DFT results

| Formula | Symmetry | Theory | Result |
|---|---|---|---|
| CsK2Mg2F7 | I4/mmm | r2SCAN | electron effective mass in the ab plane 0.56 m_0; electron effective mass me* along the c direction 0.71 m_0 |
| Rb3U2TiS6 | C2/m | r²SCAN+rVV10 | DOS at the Fermi level (SOC included) 0.30 per eV per atom |